Simulation summary

MACE-MPA-0 (machine-learned potential) predicts that LuMn2Sn2 (I4/mmm) (-3% biaxial strain in the (100) plane) (remark: not the ground state) has an E_strained − E_unstrained of 8.368 meV/atom and an average in-plane stress (σxx + σyy)/2 (tensile > 0) of -2.243 GPa.
r2SCAN+D3(BJ) gives C₈H₆S₂ (P2₁/c, no. 14) (uniaxial [001] strain of +1.5%, laterally clamped) an E_strained − E_unstrained of 0.105 meV/atom and a uniaxial normal stress (compression negative) of 0.171 GPa.
SevenNet-0 (machine-learned potential) gives Ti3Ni4Ge2Si2 (Immm) (-2% biaxial strain in the (001) plane) an E_strained − E_unstrained of 8.898 meV/atom and an average in-plane stress (σxx + σyy)/2 (tensile > 0) of -5.411 GPa.
MACE-MPA-0 (machine-learned potential) gives B1 CTa ((001) biaxial strain, ε = +1.6%) an E_strained − E_unstrained of 14.01 meV/atom and an average in-plane stress (σxx + σyy)/2 (tensile > 0) of 12.12 GPa.
MACE-MPA-0 (machine-learned potential) predicts that KLaSn2O6 (P4/mmm) (+1.2% uniaxial strain along [100]) has an E_strained − E_unstrained of 1.376 meV/atom and a uniaxial normal stress (compression negative) of 2.624 GPa.
PET-OMat-S (machine-learned potential) predicts that Ba2IrO4 (I4/mmm) (+1% biaxial strain in the (001) plane) has an E_strained − E_unstrained of 2.110 meV/atom and an average in-plane stress (σxx + σyy)/2 (tensile > 0) of 2.020 GPa.
EAM (force field) gives hcp Al (P63/mmc) (+1.6% uniaxial strain along [0001], other dimensions held) an E_strained − E_unstrained of 1.039 meV/atom and a uniaxial normal stress (compression negative) of 1.288 GPa.
DFT-r2SCAN predicts that Sc3InAl2N6 (Amm2) (+2.4% uniaxial strain along [010], other dimensions held) has an E_strained − E_unstrained of 5.915 meV/atom and a uniaxial normal stress (compression negative) of 7.409 GPa.
SevenNet-l3i5 (machine-learned potential) predicts that tetragonal LaVO4 (I41/amd) (+2% uniaxial strain along [100]) has an E_strained − E_unstrained of 2.537 meV/atom and a uniaxial normal stress (compression negative) of 2.517 GPa.
PET-MAD-S 1.6 (machine-learned potential) gives Nb₇Ta₄ (P1̄, no. 2) ((001) biaxial strain, ε = -1.5%) an E_strained − E_unstrained of 2.593 meV/atom and an average in-plane stress (σxx + σyy)/2 (tensile > 0) of -1.530 GPa.
PET-MAD-S 1.6 (machine-learned potential) gives cubic H₂Ti (uniaxial [110] strain of -1%) an E_strained − E_unstrained of 0.158 meV/atom and a uniaxial normal stress (compression negative) of -0.695 GPa.
r2SCAN-L gives cubic S₂Ti ((110) biaxial strain, ε = +2%) an E_strained − E_unstrained of 4.744 meV/atom and an average in-plane stress (σxx + σyy)/2 (tensile > 0) of 2.184 GPa.
PET-OMat-S (machine-learned potential) predicts that CoNi₂PtSi₄ (Pm, no. 6) (uniaxial [100] strain of -2%) has an E_strained − E_unstrained of 2.635 meV/atom and a uniaxial normal stress (compression negative) of -3.364 GPa.
DFT-PBEsol predicts that double perovskite La₂LiNbO₆ (uniaxial [001] strain of +1%, laterally clamped) has an E_strained − E_unstrained of 0.574 meV/atom and a uniaxial normal stress (compression negative) of 1.865 GPa.
DFT-r2SCAN predicts that CaCu₃PdZn₂ (Fmm2, no. 42) (ε_biax = +1.6% in the (001) plane, all other strains zero) has an E_strained − E_unstrained of 5.350 meV/atom and an average in-plane stress (σxx + σyy)/2 (tensile > 0) of 3.477 GPa.
PET-OMAD-S (machine-learned potential) predicts that Al₃As₃InP (Amm2, no. 38) (+4.5% shear, axes [100] and [001]) has an E_strained − E_unstrained of 6.383 meV/atom and a shear component of the stress tensor of 1.934 GPa.
DFT-HSE06 predicts that Ag₅Pd₄ (Immm, no. 71) ((100) biaxial strain, ε = +3%) (remark: doubtful) has an E_strained − E_unstrained of 15.87 meV/atom.
EAM (force field) gives Ag₄Co (Ibam, no. 72) (uniaxial [100] strain of -0.75%) an E_strained − E_unstrained of 0.168 meV/atom and a uniaxial normal stress (compression negative) of -0.431 GPa.
MACE-MPA-0 (machine-learned potential) gives Al₃InP₃Sb (Pmm2, no. 25) (uniaxial [001] strain of +2%) an E_strained − E_unstrained of 1.782 meV/atom and a uniaxial normal stress (compression negative) of 1.215 GPa.
PET-MAD-S 1.6 (machine-learned potential) gives Ca₃Ga₄Si₂ (C2/m, no. 12) (uniaxial [100] strain of +1%) an E_strained − E_unstrained of 0.498 meV/atom and a uniaxial normal stress (compression negative) of 0.719 GPa.
DFT-PBEsol gives NiO₄V (Imma, no. 74) ((001) biaxial strain, ε = -1.2%) (remark: doubtful) an E_strained − E_unstrained of 4.565 meV/atom and an average in-plane stress (σxx + σyy)/2 (tensile > 0) of -6.709 GPa.
PET-OMAD-S (machine-learned potential) predicts that Y2WMoGe2C (Cm) (+1.5% uniaxial strain along [001]) has an E_strained − E_unstrained of 1.145 meV/atom and a uniaxial normal stress (compression negative) of 1.302 GPa.
DFT-r2SCAN gives BaAg2GeSSe3 (Cm) (-0.75% uniaxial strain along [100]) an E_strained − E_unstrained of 0.159 meV/atom and a uniaxial normal stress (compression negative) of -0.217 GPa.
MACE-MPA-0 (machine-learned potential) predicts that AlCuTi₄ (P4/mmm, no. 123) ((110) biaxial strain, ε = -1.5%) has an E_strained − E_unstrained of 2.994 meV/atom and an average in-plane stress (σxx + σyy)/2 (tensile > 0) of -2.089 GPa.